DFT results

* monoclinic HfO2 in No. 14, interstitial cobalt atom, net spin 0 μB at charge -1 and 1 μB at charge -2: HSE06 hybrid DFT (remark: one charge is never the lowest (negative U)) ΔQ in the one-dimensional configuration coordinate diagram (-1/-2) 7.09 amu^½ Å, largest atom displacement on changing charge state, -1/-2 0.90 angstrom
* Si(110) surface with each topmost Si atom bonded to one H atom, etch step H2O2(g) → H2O (near the surface, with no covalent bond to it) + O (on the site's own Si and its neighbour Si), with the surface's Si-Si parted (the first reaction of H2O2 near the Si-Si back bond of (*Si)(*SiH)2Si(OH)), 1.25 nm² cell: r2SCAN+rVV10 change in zero-point energy from the adsorbed reactant to the transition state -0.05 eV, ZPE correction to ETS (referenced to the separated reactants) 0.02 eV, ΔZPE_ads (before reaction) 0.07 eV, change in zero-point energy from the separated reactants to the product 0.08 eV
* In_Al point defect close to the interface of amorphous Al2O3 on amorphous InGaZn4O7, 0.9 Å into the amorphous Al2O3 from interface 1, at a site bonded to 4 O, Fermi level at the VBM of amorphous InGaZn4O7, against tetragonal In and fcc Al: HISS (remark: one site in one model; not converged with the cell's size; a hybrid's energy for a metal is a doubtful reference; not checked against measurements) formation energy for a defect charge of +1 3.47 eV
* ZrCp(NMe2)3 adsorbed on bare α-Al2O3(0001), coverage 0.73 per nm², reacted: split into ZrC6H18N3 (on Al and O) and C5H5 (on Al), 5 Zr-C bonds opened: HSE06-D3//r2SCAN+rVV10 (remark: not checked against measurements; other products may be lower) E_ads for reactive adsorption from the gas phase (negative if exothermic) -6.09 eV
* hexagonal Zr in No. 194, diffusion of interstitial hydrogen, no tunneling, in the fastest direction, nearly isotropic: PBEsol + harmonic transition-state theory on rescaled r2SCAN geometries and vibrations (remark: the same calculation in r2SCAN missed its lab check on activation energies) log10 diffusivity (m²/s, T = 100 °C) -12.5, log10 diffusivity (m²/s, T = 400 °C) -9.7, log10 diffusivity (m²/s, T = 800 °C) -8.4, activation energy for diffusion from the Arrhenius slope at 400 °C 0.47 eV, log10 of the diffusion pre-exponential factor D0 (m²/s) at 400 °C -6.1
* Cl atom elimination from AlCl(NCO) upon gas-phase electron capture to leave the Al(NCO)⁻ anion: CCSD(T)//ωB97X-D3(BJ) (remark: not checked against measurements) 0 K thermochemical limit for the reaction 2.75 eV
* adsorbate-free Mo(110), C atom (in C5H5; bonded to H and 2 C, and to Mo of the surface) of the adsorbed product of the step RuCp2 → Ru(C5H5)* + C5H5*, coverage 0.89 per nm²: RPBE ΔSCF on r2SCAN+rVV10 geometries (remark: not checked against measurements; the product may have lower forms) binding-energy shift ΔEB of the C 1s level from that of C bound to H, 2 C and Ru in gaseous Cp2Ru after addition of the adsorbate-free surface's work function φ -1.51 eV
* amorphous In-Ga-Zn-O (In:Ga:Zn = 1:1:4), O atom (neighbours Zn at 1.87 Å (which has 4 O), Zn at 2.07 Å (4 O), In at 2.10 Å (5 O), Zn at 2.44 Å (5 O); 3.99 Å from the defect) at an O vacancy (charge 0; the missing O was bonded to 1 Ga and 2 Zn; nearest metals Ga at 1.5 Å, Zn at 1.7 Å, Zn at 1.7 Å, Zn at 3.4 Å and Zn at 3.4 Å), 1 eV broadening, energy scale calibrated to ZnO's measured peak: r2SCAN with a full core hole (remark: such values missed their lab check; a learned potential made the glass) O K-edge absorption onset at a cross section of 0.25 Mb 531.25 eV, centroid energy of the O K-edge absorption spectrum between 528 and 548 eV 538.21 eV, O K-edge XAS peak position (1st of 3 peaks) 533.0 eV, energy of the 2nd of 3 maxima in the oxygen K-edge X-ray absorption spectrum 536.4 eV, O K-edge photoabsorption peak location (no. 3 of 3) 539.3 eV
* monoclinic La4Si4I3 in No. 12, r2SCAN structure, axes b < c < a: LAK + Boltzmann transport with a constant mean free path (remark: the same calculation in r2SCAN missed its lab check; without dispersion, so weakly bound layers or chains may lie too far apart; may not be converged; so anisotropic that a polycrystal's value can lie far from the mean; numerically unsure, as it hardly conducts in one direction) orientation-averaged normal Hall coefficient at 295 K (low field, negative for n-type conduction) 2.87 ×10⁻¹⁰ m³/C
* N in place of O at the 180° domain wall on (100) in polar orthorhombic (Pca21) ZrO2, with the tetragonal pattern kept and the polar layers in register, charge -1, defect at (0.25, 0.75, 0.25) of the non-polar parent's cell, 3-fold O site, one defect per 51 Å² of wall: PBEsol on r2SCAN+rVV10 geometries (remark: not checked against measurements; the fixed cell favours places midway through a step; uncorrected for its images' field, which can attract the wall) binding energy of the defect to the domain wall, positive for attraction 0.099 eV
* cubic W in No. 223, vacancy-assisted aluminum migration, on W's site, paired with a vacancy of W: r2SCAN meta-GGA Bader charge on Al in the most stable configuration 1.32 e, local magnetic moment on Al in the most stable configuration 0.0 μ_B, ground-state relaxation volume -8.3 Å3, shortest Al–W interatomic distance in the most stable configuration 2.77 angstrom
* amorphous form of InGaZnO4, O atom (bonded to 2 In and 1 Ga; to 3 In and 1 Ga without the defect; 2.89 Å from the defect) at an O vacancy holding one H (charge -1; as H on metal; the missing O was bonded to 1 In, 2 Ga and 1 Zn; nearest metals Ga at 2.0 Å, Zn at 2.0 Å, Ga at 2.2 Å, In at 2.4 Å and Zn at 3.3 Å): r2SCAN meta-GGA (remark: not checked against measurements; a learned potential made the glass; it may ionize in a larger cell; metals trap two of the electrons, and in HSE06 such forms are almost never as stable as charge +1; without the cell's charged background, about 0.2 eV higher per unit of positive charge; with the core hole its sign may differ) O 1s BE shift (initial state only) vs. mean O BE of the defect-free film -0.18 eV, initial-state O 1s core-level binding energy shift relative to the same atom in the defect-free structure -0.22 eV
* gas-phase reaction MoO2Br2 + Si(OH)(CH3)(OSiH3)2 → MoO(OSi(CH3)(OSiH3)2)(OH)Br2, second reactant: a molecular model of a silanol beside a methyl; surface modeled: a low-k organosilicate: ωB97X-D3(BJ) (remark: the new group bends back onto the metal, which a surface may not allow) Hirshfeld atomic charge q(Mo) in the product 0.89 e
* regular Si-Si bond near the SiO2/Si(001) interface, 0.2 Å into the amorphous SiO2 from interface 2, total charge 0, reaction: Si-Si + HCl → Si-Cl + H-Si: r2SCAN+rVV10 (remark: one path at one site in one model; an end point may not be fully relaxed; not checked against measurements) energy of the initial state with respect to the neutral site plus free HCl -0.10 eV
* gaseous AsI3, name: arsenic triiodide: ωB97M-V//ωB97X-D3(BJ) As 4p character of the excess-electron orbital in the relaxed anion 55 %, I 5p character of the excess-electron orbital in the relaxed anion 40 %, root-mean-square (RMS) radius of the orbital occupied by the extra electron in the geometry-optimized anion 2.4 angstrom
* amorphous In-Ga-Zn oxide (In:Ga:Zn = 1:3:6), Ga atom (neighbours O at 1.80, 1.89 and 1.89 Å; H at 1.60 Å; nearest metal Zn at 3.04 Å; 1.6 Å from the defect) at an O vacancy holding two H (charge +2; as one H on metal and a hydroxyl; the missing O was bonded to 1 Ga and 3 Zn; nearest metals Ga at 1.7 Å, Zn at 2.0 Å, Zn at 2.1 Å, Zn at 2.4 Å and Ga at 3.3 Å): LAK ΔSCF on r2SCAN geometries (remark: not checked against measurements; a learned potential made the glass; includes a lasting rearrangement of the glass; without the cell's charged background, about 0.2 eV higher per unit of positive charge) Ga 2p XPS binding energy shift vs. the mean over Ga atoms in the defect-free film 0.65 eV
* Q³ α-cristobalite SiO2(101) surface (4.9 SiOH nm⁻²), band of the rock of CH3 bonded to N (mixed with the bend of CH bonded to two C and Hf; the 3rd highest in wavenumber of 3 such; 4 modes per cell) at the reacting site after the step O-H* + HfCp(NMe2)3 → O-Hf(C5H5)(NMe2)2* + HNMe2, 1.6 nm² cell: r2SCAN+rVV10 (remark: the product may have lower forms) relative contribution of the named vibration to the band 67 %
* the gas-phase reaction Ru2Cl4(CO)6 → Ru2Cl4(CO)5 + CO: ωB97M-V//PBE0-D3(BJ) (remark: this method missed its lab check) ΔrH(298 K) 33.2 kJ/mol
* aqueous half-reaction [RuO2(OH)(H2O)2]⁺ + H2O + 2 e⁻ ⇌ [Ru(OH)5(H2O)]⁻: PBE0-D3(BJ)/SMD//B3LYP-D4 with no outer waters and a literature proton hydration energy (remark: the same calculation in ωB97M-V/SMD missed its lab check; the method's mean absolute error on like measurements is 0.38 V; a closed shell was kept, though an open one is lower) standard electrode potential relative to the standard hydrogen electrode (SHE) 0.90 V
* gaseous Rh(PF3)4, name: tetrakis(trifluorophosphine)rhodium: PBE0-D3(BJ)//ωB97X-D3(BJ) (remark: not checked against measurements) VIE 8.12 eV, adiabatic ionization energy 6.89 eV, EA_v 2.74 eV, adiabatic electron affinity (EA_a) 3.78 eV, negative-ion vertical detachment energy 4.79 eV
* the gas-phase reaction InCl2(acac) → InCl(acac) + Cl, acac: acetylacetonato: PBE0-D3(BJ) (remark: not checked against measurements) BDE_298 383.2 kJ/mol, reaction entropy ΔSr (298 K, 1 bar) 143 J/(mol K)
* ZnS in F-43m, shifted antiphase boundary on (110), after sliding sideways from the ideal structure: r2SCAN meta-GGA normal displacement across the fault (positive for expansion) 0.311 angstrom
* N vacancy near the interface of Si3N4 deposited on the polar faces of GaN, 6.0 Å into the GaN from interface 2, the N face, (000-1), of GaN against Si3N4, at a site bonded to 4 Ga: HSE06 hybrid DFT (remark: one site in one model) spin-only total magnetic moment of the supercell, charge state +1 0.00 μ_B, d(Ga–Ga), shortest across the vacancy in the +1 charge state 3.19 angstrom
* tetragonal (P42/nmc) ZrO2 with In on 6.25% of the cation sites and compensating vacancies on 1.56% of the O sites, clamped to the polar phase's (111) plane at 0% biaxial strain, in its own lowest orientation, one quasi-random Zr30In2O63 cell: DFT-LDA (remark: the same calculation in r2SCAN+rVV10 missed its lab check) average low-frequency dielectric constant at constant strain 40.4, clamped out-of-plane static dielectric constant, with the fourfold axis tilted about 55° from the normal 39.2, lowest eigenvalue of the clamped static dielectric tensor 20.9, intermediate principal value of the clamped static dielectric tensor 49.2, highest principal static k value at fixed strain 51.2
* N absorbed interstitially just under the (111) surface of Pt, 2.1 N atoms/nm², most stable site up to 2.15 Å deep: rev-vdW-DF2 (remark: this method missed its lab check on pure metals) ΔE_abs for NH3(g) → N(abs) + 3/2 H2(g) (negative if exothermic) 1.69 eV, ΔE relative to on-surface N 0.68 eV
* gas-phase formation of MoO2ClI and HCl from MoO2Cl2 and HI by protonolysis: PBE0-D3(BJ)//ωB97X-D3(BJ) (remark: the same calculation in ωB97M-V missed its lab check on transition metals' reaction enthalpies) ΔrH(298 K) -3.2 kJ/mol
* rutile TiO2, interstitial potassium atom: r2SCAN meta-GGA dNN(K–O) at q = +1 2.27 angstrom, dNN(K–O) at q = 0 2.28 angstrom
* interstitial O at the Σ5 (210)[001] symmetric tilt grain boundary in L12 Al3Sc, one solute atom per 1.12 nm²: DFT (PBEsol) (remark: not checked against measurements) Rice-Wang ΔW_sep per solute, most favorable free-surface site on either side of the fracture (< 0 embrittling) -0.80 eV
* gaseous pyridine, C atom (bonded to H, N and C; one of 2 alike), isolated molecule: r2SCAN ΔSCF on r2SCAN+rVV10 geometries C 1s XPS binding energy on the vacuum scale with single-line experimental calibration 291.34 eV, ΔBE(C 1s) vs. gas-phase CH4 (reference C bonded to 4 H) 0.50 eV, initial-state component of the C 1s binding energy shift with respect to C coordinated by 4 H atoms in gaseous CH4 1.67 eV, final-state relaxation contribution to the C 1s chemical shift from carbon bonded to 4 hydrogen atoms in the free CH4 molecule -1.17 eV
* MoIr3 in P63/mmc, r2SCAN structure: HSE06 hybrid DFT ρ₀λ product along a (constant mean free path approximation) 10.0 ×10⁻¹⁶ Ω m², (ρ₀λ)_c, constant mean free path 8.76 ×10⁻¹⁶ Ω m², product of bulk resistivity and electron mean free path ρ0λ (constant λ, conductivity averaged over directions) 9.57 ×10⁻¹⁶ Ω m²
* solid C2H4Cl6Si2 (SMILES Cl[Si](Cl)(Cl)CC[Si](Cl)(Cl)Cl), molecular crystal, space group P21/c, 2 formula units per primitive cell: r2SCAN-D4//rev-vdW-DF2 (remark: the same calculation in rev-vdW-DF2 missed its lab check on differences between like compounds) static-lattice sublimation energy 77.9 kJ/mol, enthalpy change on sublimation at 298 K 73.5 kJ/mol, D4 vdW part of the vibrationless sublimation energy 53.2 kJ/mol
* CH3CH(ads) → CH2CH(ads) + H(ads) on Al-terminated RuAl(100): RPBE//rev-vdW-DF2 (remark: not checked against measurements) energy change of the surface reaction, each species adsorbed on its own 0.13 eV